Simulation summary

r²SCAN gives monoclinic SeSnTeZn (Pm) (remark: doubtful: the gap is so narrow that the bands may be inverted) an electron effective mass m* of 0.16 m_e.